r2SCAN+DMFT at 600 K with no U on the anions run on tetragonal lithium manganese(III) oxide, double counting: following, kelvin: 600, wavelength: 633 finished: paramagnetic gap from the DMFT optics calculation = 1.8 eV, α_DMFT(λ = 633 nm) = 2.8 per μm